{"formula": "titanium diboride (TiB2)", "sg": "P6/mmm, no. 191", "case": "Rh_i defect", "xc": "r2SCAN", "remark": "not checked against measurements; may not be converged with the cell's size; it pushes an atom of B off its site", "dissolution energy of Rh, referenced to bulk Rh [eV]": 9.64}